DFT-HSE06 predicts that NaC6O2Br4 (P21/c) has a calculated electronic band gap of 1.33 eV. r2SCAN+U predicts that Rb2KUO4 (C2/m, monoclinic) has an E above hull of 0.0 meV/atom and a ρ of 5.72 g/cc. DFT-HSE06 predicts that Tl2PdBr2Cl2 (Cmmm, orthorhombic) has a calculated electronic band gap of 1.59 eV. DFT-r2SCAN gives Sr3Pt3Al (Cmcm, orthorhombic) a plasma frequency of 2.92 eV, a Fermi velocity vF (rms) of 4.24 ×10⁵ m/s, a product of resistivity and mean free path of 26.7 ×10⁻¹⁶ Ω m², a smallest principal plasma frequency of 2.01 eV, an ωp,max of 3.61 eV and a ρ × λ (best axis) of 20.1 ×10⁻¹⁶ Ω m². r2SCAN+U+rVV10 shifted to the HSE06 gap predicts that KCdVCl6 (Cc, monoclinic) has a refractive index n for 589 nm light polarised at 4° to the c axis of 1.76, a refractive index at 589 nm in a direction 10° from the b axis of 1.79 and an index of refraction at 11° to the a-axis for a wavelength of 589 nm of 1.79. DFT-r2SCAN gives Ti3Rh2Au (P4/mmm) a product of resistivity and electron mean free path along the least favourable axis of 14.8 ×10⁻¹⁶ Ω m² and a current spin polarization of 4 %. DFT-r2SCAN gives MgZn2Sb2 (P-3m1, trigonal) an Im ε_inter at ħω = 0.5 eV of 2.2, an Im ε_inter at ħω = 0.75 eV of 1.7, an Im ε_inter at ħω = 1 eV of 2.2, an Im ε_inter at ħω = 1.25 eV of 3.3, an Im ε_inter at ħω = 1.5 eV of 5.3 and an Im ε_inter at ħω = 2 eV of 14. DFT-r2SCAN gives scheelite-type NaErW2O8 (I-4, tetragonal) a conduction-band effective mass parallel to the ab plane of 1.7 m_0.